DFT results

CaSbO3 (space group R-3, no. 148) by DFT-HSE06 -> computed band gap 2.6 eV
Ni5O8 (space group F-43m, no. 216) by optB88-vdW -> net moment 0.0 μB per atom